{"formula": "Ca2MgTe3", "sg": "P-3m1, #164", "xc": "DFT-PBEsol", "elastic Debye temperature [K]": 254.1}
{"formula": "InVO4", "sg": "Cmcm", "xc": "DFT-r2SCAN", "elastic Debye temperature [K]": 434.7}
{"formula": "W2TiMoSi4", "sg": "Pm, #6", "xc": "DFT-PBEsol", "elastic Debye temperature [K]": 481.4}
{"formula": "WRu2Ag", "sg": "Cmcm, #63", "xc": "DFT-PBEsol", "elastic Debye temperature [K]": 343.6}
{"formula": "La2ZnGe", "sg": "Fm-3m, #225", "xc": "DFT-PBEsol", "elastic Debye temperature [K]": 221.3}
{"formula": "vanadium digermanide", "sg": "I4/mmm, #139", "xc": "DFT-r2SCAN", "elastic Debye temperature [K]": 527.3}
{"formula": "TaNb5", "sg": "Cmmm, #65", "xc": "DFT-PBEsol", "elastic Debye temperature [K]": 252.2}
{"formula": "Ti2TaAl5", "sg": "Pmmm, #47", "xc": "DFT-PBEsol", "elastic Debye temperature [K]": 525.4}
{"formula": "AgGa5S4Se4", "sg": "P-42m, #111", "xc": "DFT-PBEsol", "elastic Debye temperature [K]": 241.7}
{"formula": "TiW", "sg": "P4/nmm, #129", "xc": "DFT-PBEsol", "elastic Debye temperature [K]": 311.1}
{"formula": "Zn3Mg3Se5Te", "sg": "P3m1", "xc": "DFT-PBEsol", "elastic Debye temperature [K]": 238.1}
{"formula": "ScRh2Ag", "sg": "P4/mmm, #123", "xc": "DFT-PBEsol", "elastic Debye temperature [K]": 359.4}